Calculated properties

Compound  System  Functional  Remark  Shortest bond from adsorbate C to surface Ta [Å]
pyrrole adsorbed on bare cubic TaN(100), distorted  molecular adsorption, coverage 0.65 nm⁻²  rev-vdW-DF2  the thin slab distorts; the surface is metastable, as it has a lower form  2.30